Compound; Symmetry; Theory; Result
In2Ga6Al; Cmmm, orthorhombic; r2SCAN; "Ga 4p electron count per atom (filled states) 1.9; Ga 4p-band center vs. E_F (occupied states) -3.75 eV; Al 3p electron count per atom (filled states) 2.0; Al 3p-band center vs. E_F (occupied states) -5.05 eV"
Tl4GeSe4; C2/c, monoclinic; r²SCAN+rVV10; "Tl 6s electron count per atom (filled states) 1.8; occupied Tl 6s band center relative to the valence band maximum -4.61 eV; Tl 6p electron count per atom (filled states) 1.1; Ge 4s electron count per atom (filled states) 1.3; occupied Ge 4s band center relative to the valence band maximum -9.54 eV; Ge 4p electron count per atom (filled states) 2.3"
Mn2CoGaC; P4/mmm, tetragonal; r2SCAN; DOS at the Fermi level 0.44 per eV per atom
Pr3Ni4Ge4; Immm, orthorhombic; r2SCAN; "average atomic basin volume of praseodymium from Bader analysis 20.4 Å3; average atomic basin volume of nickel from Bader analysis 16.6 Å3; average atomic basin volume of germanium from Bader analysis 19.9 Å3"